First-principles data

| compound | space group | functional | atomic volume [A^3/atom] |
|---|---|---|---|
| trigonal CsAu3Te2 | P-3m1 | r²SCAN | 35.8 |
| monoclinic Cs3LuCl6 | P21/c | HSE06 | 38.7 |
| monoclinic NbGa4 | Cm | r²SCAN | 17.1 |
| orthorhombic Cu2PdO3 | Ama2 | r²SCAN | 11.3 |
| monoclinic CaEu4N3 | C2/m | r²SCAN | 21.5 |
| Ti2FeNi | Fm-3m | PBE | 13.3 |
| orthorhombic HfZrFe2H6 | Amm2 | r²SCAN | 7.9 |
| cubic Ba2PtPo6 | Fm-3m | r2SCAN+rVV10 | 34.7 |